With r2SCAN+rVV10 with HSE06 band edges, we obtain for Mg on Li's site in K2LiInAs2 in Cmce (in the growth that favours it most) a formation energy with Fermi level in mid gap of 0.09 eV.

With r2SCAN with HSE06 band edges, we obtain for Hf on Dy's site in monoclinic Dy2O3 in C2/m (site 4i at 0.47 0 0.19, in the growth that favours it most) a formation energy with Fermi level in mid gap of -1.62 eV.

Calculations on Nd replacing La in La<sub>4</sub>Zr<sub>3</sub>O<sub>12</sub> in P1, triclinic (Wyckoff 1a (0.56, 0.09, 0.26), at the chemical potential limit that most favors the defect) with r2SCAN with HSE06 band edges (remark: further charges may be stable) yield a formation energy with Fermi level in mid gap of -0.05 eV.

With r2SCAN with HSE06 band edges, we obtain for F on O's site in Sr4AlNbO8 in P21/c (site 4e at 0.16 0.7 0.02, in the growth that favours it most) (remark: further charges may be stable) a formation energy with Fermi level in mid gap of -0.62 eV.